Simulation summary

With GGA-PBEsol, we obtain for the (0001) facet of PtAu₂Cu₉ (P3̄m1) (t_film = 12.8 Å) an E_vac − E_F of 5.11 eV.
With GGA-PBEsol, we obtain for the (112̄0) facet of WC-type niobium(III) nitride (P6̄m2) (t_film = 5.9 Å) an E_vac − E_F of 4.10 eV. In the lab, NbN (phase not stated) shows a work function of 3.92 eV.
Calculations on the (100) facet of FeB-type titanium monosilicide (Pnma) (t_film = 12.9 Å) with BLYP yield an E_vac − E_F of 2.52 eV.
With r²SCAN, we obtain for a film with its surfaces parallel to the (001) planes of tungsten silicide (≈12 Å thick, Si → As substitution at the outermost Si sites) an E_vac − E_F of 5.01 eV.